According to r²SCAN with HSE06 band edges, a vanadium-for-Ti substitution in lead zirconate titanate 50/50 in R3m, No. 160 (remark: this method missed its lab check on levels) has a zero phonon line (hole capture at charge 0) of 1.99 eV, a relaxation energy (hole capture at charge 0) of 0.88 eV, a mean phonon energy (hole capture at charge 0) of 68 meV, a classical barrier to nonradiative capture (hole capture at charge 0) of 0.35 eV and an emission width at 300 K (hole capture at charge 0) of 0.62 eV.